At the HSE06 level, WRuNi₂ (P4/mmm) shows a single-crystal elastic constant C33 of 412.8 GPa, a single-crystal elastic constant C44 of 171.5 GPa, a Hill-averaged Poisson ratio of 0.298, a vL (polycrystal) of 5.949 km/s, a shear sound speed (polycrystalline) of 3.193 km/s and a θD from elastic constants of 459.2 K.
According to GGA-PBEsol, CaIr2Al9 (P6/mmm) has a single-crystal elastic constant C33 of 107.6 GPa, a single-crystal elastic constant C44 of 58.36 GPa and a Hill-averaged Poisson ratio of 0.262.
At the r²SCAN level, HfZrIr2Sb2 (P-42m) shows a single-crystal elastic constant C33 of 245.5 GPa, a single-crystal elastic constant C44 of 65.69 GPa, a formation energy referenced to the P4̄2m phases of HfIrSb and ZrIrSb of -6.801 meV/atom, a Hill-averaged Poisson ratio of 0.303, a vL (polycrystal) of 4.602 km/s and a shear sound speed (polycrystalline) of 2.446 km/s.
According to HSE06, NiCu₂Al (I4/mmm) has a single-crystal elastic constant C33 of 191.4 GPa, a single-crystal elastic constant C44 of 72.38 GPa and a Hill-averaged Poisson ratio of 0.358.
According to GGA-PBEsol, ordered LaPtSb₀.₅P₀.₅ (P3m1) has a single-crystal elastic constant C33 of 115.4 GPa, a single-crystal elastic constant C44 of 40.62 GPa, a Hill-averaged Poisson ratio of 0.336, a vL (polycrystal) of 3.986 km/s, a shear sound speed (polycrystalline) of 1.981 km/s and a θD from elastic constants of 233.6 K.
According to GGA-PBEsol, AgCu₇ (P4/mmm) has a single-crystal elastic constant C33 of 185.2 GPa, a single-crystal elastic constant C44 of 87.64 GPa, a Hill-averaged Poisson ratio of 0.340, a vL (polycrystal) of 4.973 km/s, a shear sound speed (polycrystalline) of 2.450 km/s and a θD from elastic constants of 357.4 K.
According to GGA-PBEsol, Cs₅HF₄ (I4/m) has a single-crystal elastic constant C33 of 42.25 GPa, a single-crystal elastic constant C44 of 7.24 GPa, a Hill-averaged Poisson ratio of 0.296, a vL (polycrystal) of 2.755 km/s, a shear sound speed (polycrystalline) of 1.484 km/s and a θD from elastic constants of 164.3 K.
According to r²SCAN, LaYMg2Cd4 (P4/mmm) has a single-crystal elastic constant C33 of 77.26 GPa, a single-crystal elastic constant C44 of 37.61 GPa, a formation energy referenced to the P4/mmm phases of LaYCd₆ and LaYMg₆ of -99.64 meV/atom, a Hill-averaged Poisson ratio of 0.291, a vL (polycrystal) of 3.843 km/s and a shear sound speed (polycrystalline) of 2.087 km/s.